crystal  case  theory  remark  E_seg at the most stable site (reference: most stable site in bulk Mo, negative = bound) [eV]
Sn at the Σ19 (116)[1-10] symmetric tilt grain boundary in bcc Mo  1.63 solute atoms per nm²  r²SCAN  this method missed its lab check  -1.16